Task: estimate the PBEsol+SOC result for Fe2Ir4Pt3 [C2/m] (remark: not the ground state).
Answer: net spin moment 0.63 Bohr magnetons per atom